Computed values

Calculations on Si at the Σ5 (210)[001] symmetric tilt grain boundary in fcc Cu (replacing Cu, 3.5 solute atoms per nm²) with r2SCAN meta-GGA (remark: the solute changed the boundary's structure) yield a minimum Si–Cu separation of 2.26 Å, a Si solute Bader net charge of 0.14 e and a change in grain boundary normal expansion with respect to the clean boundary of 0.01 Å.